amorphous HfO2 sandwiched between TiN(001) electrodes with 5.2 additional O atoms/nm², Ti atom (bonded to 5 N at 2.04 to 2.14 Å and 1 Cl at 2.42 Å; bonded to the added Cl; in the electrode's outer plane) at Cl on O's site (2.3 Å into the amorphous HfO2 from the electrode's outer plane) in a stack by LAK ΔSCF on r²SCAN geometries (remark: atoms' shifts narrowly missed their lab check; one small model of the interface; the stack has a lower, rebuilt form) => Ti 2p core-level shift (CLS) referenced to the same atom in the defect-free cell -0.37 eV
rutile (TiO2), V_O-V_Ti complex, charge -2, atom: Ti with 5 O at 1.79 to 2.01 Å, 2.2 Å from the defect by PBEsol ΔSCF on r²SCAN geometries (remark: such values missed their lab check, which had only other elements) => change in titanium 2p binding energy from its perfect-crystal value -0.31 eV